Simulation summary

Task: estimate the HSE06 hybrid DFT result for neutral Sc_In in ScCu2InO4 [P-3m1, no. 164] (biaxial ε∥ = -1% on (0001), 32 atoms/cell).
Answer: calculated maximum gap around the Fermi energy 2.398 eV and calculated HOMO-LUMO energy gap ΔEHL 2.398 eV

Task: estimate the DFT-LDA result for ordered In0.5Ga0.5Se [R3m, no. 160].
Answer: calculated E_gap 0.28 eV